ordered CdS0.75Se0.25 (space group No. 8); PET-OMat-S (machine-learned potential); lowest zone-center optical phonon frequency (negative if imaginary): 38.84 cm⁻¹
SSnY2 (space group No. 166); HSEsol; calculated energy band gap: 0.0 eV